Simulation summary

When TiK2O3 [Cc] is calculated with r²SCAN, the magnetic moment per atom is 0.00 μ_B/atom.